## ordered Hf0.5Ti0.5Si1.5Ge0.5 in Cm, molybdenum substituting for titanium (Mo_Ti) (site 1 of 2), 1-in-4 replacement
optB88-vdW results
remark: doubtful: it includes the strain energy of another functional's geometry
energy of substitution: 1.61 eV

## hafnium trisulphide, arsenic substituting for sulfur (As_S) (4-fold site) in a sheet, As doping level: 16.7%
GGA-PBEsol results
lattice parameter a: 3.506 Å
b lattice parameter: 5.156 Å
distance between the outermost atomic planes: 6.042 Å
doped-site bond distance d_avg, averaged over the 4 nearest neighbours: 2.736 Å
per-atom area change ΔA/A0: 0.680 %

## AlGeNa in P4/nmm, (100) surface, 10.5 Å slab
PET-OMat-S (machine-learned potential) results
surface energy σ: 0.55 J/m2

## Hf4N3 in I4/mmm, phosphorus substituting for nitrogen (P_N) (site 1 of 2), P doping level: 6.67%
LAK results
density of electronic states g(E) within roughly 0.4 eV on either side of the Fermi level: 0.400 states/eV per atom

## InGa2Al3N6 in Cm
LDA results
remark: doubtful
directional harmonic mean hole mass ⟨1/mh*⟩⁻¹: 0.685 m_0

## NbO4V in I4_1md, (110) surface, 9.4 Å slab
MACE-MPA-0 (machine-learned potential) results
surface energy σ: 0.90 J/m2

## GeNbSi3W in Amm2
MACE-MPA-0 (machine-learned potential) results
remark: without LO-TO splitting
highest optical phonon frequency at Γ: 370 1/cm

## Bi2Cl2IP in Pmn2_1
LDA results
CBM effective mass: 0.50 m_0

## Mg3Zn2O5 in C2/m, (100) surface, 4.3 Å film
GGA-PBE results
remark: doubtful: it includes the strain energy of another functional's geometry
surface energy σ: 2.59 J/m2

## ordered Sn0.5Ge0.5Sb2Te4 in C2/m, two-dimensional crystal, 1 layer thick
HSE06@PBE results
theoretical direct gap Eg,dir: 1.016 eV

## PdNiGe2 in Pmn21, (100) surface, 7.0 Å film
GGA-PBEsol results
mean NN distance: 2.365 Å
separation of the film's two opposite outermost atomic planes: 5.258 Å
shortest interatomic distance: 2.288 Å

## Si6Ti2W in C222, neutral titanium antisite on the tungsten site (Ti_W), vs. pure elements, 36 atoms/cell
optB88-vdW results
remark: doubtful: it includes the strain energy of another functional's geometry
formation enthalpy: -0.61 eV

## platinum disulphide in P-3m1, two-dimensional crystal, 4-layer-thick film
PET-OMAD-S+D3(BJ) (machine-learned potential) results
energy of cleavage: 0.97 J/m2

## MoSSe in P6_3mc, two-dimensional crystal, 1 layer thick
r²SCAN results
remark: doubtful
ionization potential: 6.22 eV

## niobium(IV) sulfide in P6_3/mmc
WC results
density of electronic states g(E) within roughly 0.2 eV on either side of the Fermi level: 0.849 states/eV per atom

## ScSi2V in Pmn2_1, (100) surface, 5.4 Å slab
WC results
WF: 3.64 eV

## ordered Sn0.25Si0.75 in P3m1, (11-20) surface, 6.1 Å thick hydrogen-passivated film
LDA results
remark: doubtful: it includes the strain energy of another functional's geometry
surface formation energy with respect to the bulk and H2 molecules: 0.019 J/m2

## HoN4Y3 in Pm-3m
PET-OMat-S (machine-learned potential) results
shear modulus (VRH average): 120.9 GPa
VRH Young's modulus: 288.2 GPa
max. Γ phonon freq. (computed cell): 432.2 1/cm
HoN–YN mixing energy (Fm-3m endmembers as reference): 0.383 meV atom⁻¹
polycrystalline Poisson's ratio ν (Hill average): 0.192
speed of sound (longitudinal, polycrystalline): 6.782 km s⁻¹

## manganese disulphide in Fd-3m
GGA-PBEsol results
density of electronic states g(E) within roughly 0.4 eV on either side of the Fermi level: 0.400 states/eV per atom
spin polarisation near the Fermi level: -9.37 %
highest spin magnetic moment among all atomic sites: 2.694 μB
lab value: MnS2 (pyrite, Pa-3): ordered moment = 5 μB (for Mn)

## PbSnO2 in Imma
LDA results
volume: 17.8 Å3/atom

## 3C-carborundum in F-43m
PET-MAD-S 1.6 (machine-learned potential) results
max. Γ phonon freq. (computed cell): 806.8 1/cm

## AsB2In2P3 in Pm, zinc substituting for indium (Zn_In) (next to 1 As and 3 P), 1-in-8 replacement
PBE+D3(BJ) results
remark: doubtful: it includes the strain energy of another functional's geometry
energy of substitution: -0.85 eV

## Al12W in Im-3, (001) surface, 7.5 Å slab
GGA-PBEsol results
WF: 4.11 eV

## SnGe4Te5 in R3m
LDA results
elastic constant C13: 27.07 GPa
elastic constant C33: 55.44 GPa
elastic constant C44: 40.17 GPa
polycrystalline Poisson's ratio ν (Hill average): 0.209

## In2GaSbAs2 in P3m1, (11-20) surface, 4.4 Å film
HSEsol results
ionization potential: 5.49 eV

## Ir3V in I4/mmm, (100) surface, 7.6 Å slab
PET-MAD-S 1.6 (machine-learned potential) results
surface energy σ: 3.27 J/m2

## C in Ia-3, Ga substituting for C, 1 in 32
r²SCAN results
remark: doubtful
energy of substitution: 6.34 eV

## CdF6Pt in R-3, neutral fluorine-site vacancy (V_F), vs. pure elements, 32 atoms/cell
LDA results
remark: doubtful: it includes the strain energy of another functional's geometry
formation enthalpy: 4.03 eV

## PS2Sb2 in C2/m
GGA-PBEsol results
theoretical energy band gap: 0.00 eV

## SrHfO3 in Cmcm, N substituting for O (site 3 of 3), 4.17% N
r²SCAN results
total magnetization of the cell: 1 μB
highest spin magnetic moment among all atomic sites: 0.530 μB

## Al3As2Sb in Cm, silicon substituting for antimony (Si_Sb), 1-in-5 replacement
GGA-PBEsol results
lattice parameter a: 7.115 Å
b lattice parameter: 12.37 Å
unit-cell edge length c: 4.047 Å
doped-site bond distance d_avg, averaged over the 4 nearest neighbours: 2.450 Å
per-atom volume change ΔV/V0: -1.747 %

## CN2Ti3 in C2/m, (100) surface, 9.0 Å slab
r²SCAN results
surface energy σ: 3.52 J/m2